Calculated properties

Task: estimate the optB88-vdW result for cubic Laves phase Zn$_2$Hf.
Answer: μ$_{spin}$(Hf) 0.40 Bohr magnetons